DFT results

Nb2PdSi2 in Immm, -0.75% [100] uniaxial strain by PBEsol (remark: without LO-TO splitting) -> top optical phonon 498 cm⁻¹
TiZrSnC in P6_3mc by PBEsol+DMFT -> largest lasting moment of a d shell in the paramagnet 0.092 μB, largest instantaneous moment of a d shell 1.564 μB, mass enhancement of the quasiparticles 1.066
RbBaBO3 in C2/m by HSE06 (remark: doubtful) -> hole mass (harmonic mean over directions) 3.875 m_e
VPt in P4/mmm, +1% (001) biaxial strain by PBEsol (remark: without LO-TO splitting) -> top optical phonon 225 cm⁻¹
RuPtCuAl in F-43m by PBEsol -> resistivity at 300 K 14 μΩ cm
CsScS2 in R-3m by vdW-DF2 -> volume 28 Å³ per atom
Ba2CoGe in Cm by PET-OMat-S (machine-learned potential) -> highest zone-centre vibration of the computed cell 198.3 cm⁻¹
15R-ZnS, +3.6% [11-20] uniaxial strain by r²SCAN -> energy relative to the unstrained cell 7.198 meV/atom, uniaxial stress, positive in tension 3.239 GPa
ScHfTaO6 in P4_2nm by PBEsol -> energy of formation -3.3 eV per atom
Al2TeSe4 in I4/m, ε = -3% along [110], all other strain components zero by GW (G₀W₀@HSE06) -> calculated smallest direct gap 3.071 eV
Mg2NiO3 in Immm, -0.5% [100] uniaxial strain by r²SCAN -> volume 9 Å³ per atom
ReIn in P6/mmm by PBEsol -> density of states within about 0.2 eV of the Fermi level 0.387 states/eV per atom, shear modulus (Hill average) 75.00 GPa, Young's modulus (Hill average) 195.9 GPa, elastic constant C11 334.7 GPa, elastic constant C12 161.1 GPa, elastic constant C13 69.96 GPa
V2MoPd in P4/mmm by LDA (VWN) -> density of states within about 0.2 eV of the Fermi level 1.174 states/eV per atom, mean Fermi velocity 2.790 10⁵ m/s
Na3Ba3P2Sb in P-62m by PBEsol -> energy of formation -0.8 eV per atom
Ca3GaO in Pm-3m by MACE-MPA-0 (machine-learned potential) -> volume 22 Å³ per atom
TlSbF4 in C2, +2% equibiaxial strain in (001), other strain components zero by HISS -> calculated band gap 5.9 eV
Li2YSbTe4 in P2/m by r²SCAN -> energy of formation -1.0 eV per atom
KCd2InSe4 in I-42m, +3% equibiaxial strain in (001), other strain components zero by MACE-MPA-0 (machine-learned potential) -> energy relative to the unstrained cell 12.92 meV/atom, mean in-plane stress, positive in tension 1.970 GPa
ReMn2Ga in Fm-3m by HSE12 -> calculated band gap 0.0 eV
KRhSe2 in R-3m by HSE06 -> calculated smallest direct gap 1.954 eV
KNa4CuO2Se in P4/mmm, -1.5% [001] uniaxial strain by MACE-MPA-0+D3(BJ) (machine-learned potential) -> volume 21 Å³ per atom
ordered InSbS1.5Se1.5 in R3m by PET-OMAD-S+D3(BJ) (machine-learned potential) (remark: without LO-TO splitting) -> top optical phonon 281 cm⁻¹
Cu2CdSnSeTe3 in Cm by r2SCAN+SOC -> density of states within about 0.2 eV of the Fermi level 0.026 states/eV per atom
GePTe3 in R-3 by LDA -> lowest optical phonon at the zone centre (negative if imaginary) 52.73 cm⁻¹